Simulation summary

an O vacancy holding one H in amorphous In-Sc oxide (In:Sc = 5:1), 5 sampled sites that can trap electrons, Fermi level at the conduction band minimum by HISS (remark: a learned potential made the glass; not checked against measurements) -> fraction of sites with stable charge state +1 80 %, fraction of sites with stable charge state -1 20 %